DFT results

Crystal & Symmetry & Case & Theory & Result \\
\hline
TaNi4Cu & F-43m & Fe at the Ni position (Fe_Ni), 1 in 16 & r²SCAN & density of states N(E) averaged over approximately EF ± 0.4 eV 0.680 states/eV per atom; spin polarization near the Fermi level -9.25 %; total spin magnetic moment of the cell 4.063 Bohr magnetons; maximum site-projected spin moment 2.739 Bohr magnetons \\
GdNiZn & P31m & - & HSE06 & density of states N(E) averaged over approximately EF ± 0.4 eV 0.528 states/eV per atom; spin polarization near the Fermi level 7.73 %; maximum site-projected spin moment 7.174 Bohr magnetons \\
AgCrSnSe4 & Imma & - & r²SCAN & density of states N(E) averaged over approximately EF ± 0.4 eV 0.187 states/eV per atom; spin polarization near the Fermi level 21.17 %; maximum site-projected spin moment 3.122 Bohr magnetons \\
Ba2Pt2Au2BiAsSb2 & Pm & - & LDA & density of states N(E) averaged over approximately EF ± 0.4 eV 0.351 states/eV per atom \\